formula	symmetry	functional	min. optical phonon freq. at Γ (imag. as negative) [cm^-1]
MgCdTe2	P3m1	DFT-PBEsol	31.51